Computed values

| formula | system | functional | remark | result |
|---|---|---|---|---|
| atomic H adsorbed on Mo(110) precovered with 6.8 N per nm² | 1.75 nm² cell | optB88-vdW//rev-vdW-DF2 | the same calculation in rev-vdW-DF2 missed its lab check on clean surfaces | reaction energy of formation from gaseous H₂ -0.53 eV |
| CCHC adsorbed on the Ru(0001) surface | - | optB88-vdW//rev-vdW-DF2 | the same calculation in rev-vdW-DF2 missed its lab check | formation energy w.r.t. CH₄(g) + H₂(g) 3.42 eV |
| Rh(C2H4)2Cp adsorbed on Rh(111) precovered with 3.8 NH per nm² | 1.57 nm² cell | rev-vdW-DF2 | this method missed its lab check on clean surfaces | formation energy (against Rh(C2H4)2Cp(g)) -0.90 eV; E_ads − E_ads(clean surface), positive if weaker 0.51 eV |
| CH₃NHCH₂ adsorbed on the Ir(111) surface | - | RPBE//rev-vdW-DF2 | the same calculation in rev-vdW-DF2 missed its lab check | reaction energy to form it from the gases CH₄, NH₃ and H₂ 1.90 eV |
| N on O's site in amorphous InGaZnO4 (cooled at 270 K/ps) | at an O site originally bonded to Ga at 1.82 Å, In at 2.13 Å, In at 2.18 Å, Fermi level at the conduction band minimum, against ½N2 and ½O2 | r²SCAN | a learned potential made the glass; not checked against measurements, and a related check on crystals missed; a single hole may be bound too weakly; one site in one model | E_f (q = 0) 4.46 eV |
| B adatom on the Al-terminated (100) surface of RuAl | - | rev-vdW-DF2 | this method missed its lab check | formation energy w.r.t. BH₃(g) + H₂(g) 0.68 eV |